{"compound": "rhombohedral SnGeSe₂", "space_group": "R-3m, rhombohedral", "system": "biaxial ε∥ = -1%, (0001) plane", "method": "GGA-PBEsol", "lattice constant a [Å]": 4.017, "lattice constant c [Å]": 20.18, "density [g/cm³]": 6.170, "mean distance to the nearest neighbour [Å]": 2.830, "shortest distance from Sn to its first shell of neighbours [Å]": 2.940, "longest distance from Sn to its first shell of neighbours [Å]": 2.940}
{"compound": "orthorhombic potassium niobate", "method": "GGA-PBE", "lattice constant a [Å]": 3.983, "lattice constant b [Å]": 5.789, "lattice constant c [Å]": 5.824, "density [g/cm³]": 4.451, "mean distance to the nearest neighbour [Å]": 2.076, "shortest distance from O to its first shell of neighbours [Å]": 1.871, "experimental value": "a = 4.007 Å (perovskite, on the paper's own axes), density = 4.621 g/cm³ (orthorhombic, single crystal)"}
{"compound": "hexagonal manganese(II) sulfide", "space_group": "P6₃/mmc, hexagonal", "system": "under 7.5 GPa pressure", "method": "GGA-PBEsol", "lattice constant a [Å]": 3.202, "lattice constant c [Å]": 5.526, "density [g/cm³]": 5.890, "mean distance to the nearest neighbour [Å]": 2.308, "experimental value": "MnS (Fm-3m) at ambient pressure: density = 4 g/cm³"}
{"compound": "tetragonal Si₂CGe", "space_group": "P-4m2, tetragonal", "method": "GGA-PBE", "lattice constant a [Å]": 3.451, "lattice constant c [Å]": 5.135, "density [g/cm³]": 3.824, "mean distance to the nearest neighbour [Å]": 2.079, "shortest distance from Si to its first shell of neighbours [Å]": 1.995, "longest distance from Si to its first shell of neighbours [Å]": 1.995}